Simulation summary

| Compound | Space group | Case | Method | Remark | Surface energy [J/m²] |
|---|---|---|---|---|---|
| Ra$_4$Zr$_3$TiO$_{12}$ | P4/mmm, No. 123 | (100) surface plane | r2SCAN | - | 1.08 |
| HgZn$_2$Se$_3$ | Cc, No. 9 | (22$\bar{1}$) surface plane | r2SCAN | - | 0.43 |
| Tm4NiTl | F-43m | (331) surface, no spin | r2SCAN | - | 1.22 |
| ZnCr$_5$Se$_8$ | C2/m, No. 12 | (100) surface plane | r2SCAN | - | 0.41 |
| Fe$_5$B$_2$ | C2/c, No. 15 | (10$\bar{1}$) surface plane | r2SCAN+rVV10 | - | 3.06 |
| LiCd$_2$InTe$_4$ | I$\bar{4}$2m, No. 121 | (101) surface plane | r2SCAN+rVV10 | - | 0.45 |
| AgCuCdSiTe$_4$ | I$\bar{4}$, No. 82 | (101) surface plane | r2SCAN | - | 0.36 |
| Ge$_5$As$_2$Te$_8$ | P$\bar{3}$m1, No. 164 | (0001) surface plane | r2SCAN+rVV10 | - | 0.17 |
| In3GaN4 | Cm | (11-1) surface | r2SCAN | - | 1.44 |
| YCu2Sn2 | P4/nmm | (104) surface | r2SCAN | - | 0.94 |
| Nd5AsSe4 | Immm | (105) surface | r2SCAN | - | 0.59 |
| Y2Ni4AlSi3 | P-4m2 | (103) surface, no spin | r2SCAN | - | 1.75 |
| double perovskite Sr$_2$FeSbO$_6$ | P2$_1$/c, No. 14 | (110) surface plane | r2SCAN+U | - | 1.32 |
| ZrNiGa | P$\bar{6}$2m, No. 189 | (10$\bar{1}$1) surface plane, non-spin-polarized | r2SCAN | - | 2.00 |
| NaAu$_4$In$_2$ | I4/mmm, No. 139 | (103) surface plane | r2SCAN | - | 0.49 |
| sulvanite-type Cu$_3$TaS$_4$ | P$\bar{4}$3m, No. 215 | (311) surface plane | r2SCAN | may be polar | 0.68 |
| Ga$_2$GeSe | I$\bar{4}$2d, No. 122 | (112) surface plane | r2SCAN | - | 0.76 |
| MoPd$_7$ | Fm$\bar{3}$m, No. 225 | (311) surface plane | r2SCAN | - | 1.80 |
| PbSb2O6-type SrSb$_2$O$_6$ | P$\bar{3}$1m, No. 162 | (11$\bar{2}$2) surface plane | r2SCAN | - | 1.08 |
| SrCa$_2$AlN$_3$ | P2$_1$/c, No. 14 | (10$\bar{2}$) surface plane | r2SCAN | - | 1.18 |
| Rb2NiAuO4 | Amm2 | (010) surface | r2SCAN | - | 0.24 |
| RaCa$_2$Y$_6$O$_{12}$ | P$\bar{6}$, No. 174 | (10$\bar{1}$0) surface plane | r2SCAN | - | 1.04 |
| As2Se3 | R-3m | (0001) surface | r2SCAN+D4 | - | 0.14 |
| Dy$_2$CO | I4$_1$/amd, No. 141 | (001) surface plane | r2SCAN | - | 1.11 |
| HgCl$_2$ | Pnma, No. 62 | (101) surface plane | r2SCAN+rVV10 | - | 0.21 |
| cyclododecasulfur (S) | - | (101) surface plane | r2SCAN+rVV10 | - | 0.12 |
| Si$_2$BP | I$\bar{4}$2d, No. 122 | (211) surface plane | r2SCAN | may be polar | 1.80 |
| vysotskite (PdS) | P4$_2$/m, No. 84 | (101) surface plane | r2SCAN | - | 0.94 |
| AgAsO$_2$ | Pbca, No. 61 | (001) surface plane | r2SCAN | - | 0.03 |
| TlMnCl$_3$ | Pnma, No. 62 | (010) surface plane | r2SCAN | - | 0.23 |
| YMgAg | P$\bar{6}$2m, No. 189 | (21$\bar{3}$1) surface plane | r2SCAN | - | 1.11 |
| Ag2ZnSiTe4 | I-4 | (102) surface | r2SCAN+rVV10 | - | 0.46 |